Compound	Symmetry	Case	Functional	Remark	Result
Rb2KCrF6	Fm-3m	(110) surface, 12.7 Å film	PBE	-	surface formation energy 0.32 J/m²
aluminum niobium telluride AlNbTe4	P2/m	isolated sheet, 2 layers	SCAN	doubtful	electronic DOS in a window of about ±0.2 eV centered on the Fermi energy 0.271 states/eV per atom
Ti2CN (110) surface	P4/mmm	6.4 Å film	LDA	-	electronic DOS in a window of about ±0.2 eV centered on the Fermi energy 0.322 states/eV per atom
WPtS3Te	P3m1	-	PBE	-	electronic DOS in a window of about ±0.4 eV centered on the Fermi energy 0.450 states/eV per atom